Computed values

The (10-10) facet of NiAuIn2 [No. 164] (14.4 Å film) was studied in DFT (PBEsol), where its surface energy equals 0.9 J m⁻².